DFT results

## amorphous SiO2 with 4.1 OH per nm², H2 adsorbed on a full inhibitor layer of methanesulfonic acid (bound by MeSO3H + OH* → CH3SO3* + H2O; 3.4 per nm²), 1.45 nm² cell
HSE06-D3(BJ)//r2SCAN+rVV10 results
remark: r2SCAN+rVV10 missed its lab check on layers' densities and losses; one patch of a glass that a learned potential made; the slab has a lower form
non-dissociative adsorption energy (negative if bound): -0.12 eV